crystal & theory & remark & result \\
\hline
gas-phase reaction InCl2(OtBu) → InCl2(OH) + Me2C=CH2 & CCSD(T)//PBE0-D3(BJ) & not checked against measurements & reaction enthalpy at 298 K 64.8 kJ mol⁻¹ \\
gas-phase reaction GeCl4 + H2O → GeCl3(OH) + HCl & PBE0-D3(BJ) & not checked against measurements & reaction enthalpy at 298 K 29.0 kJ mol⁻¹; molar reaction entropy Δ_rS_m at 298 K and 1 bar 21 J/(mol K) \\